Simulation summary

We ran RPA@r2SCAN on cubic Ba<sub>2</sub>O<sub>6</sub>TiZr (space group Fm-3m) (remark: doubtful: the cell and its end members may not have kept one structure) and found that its energy of mixing from BaTiO3 and BaZrO3 in the R3m structure is 3.646 meV/atom.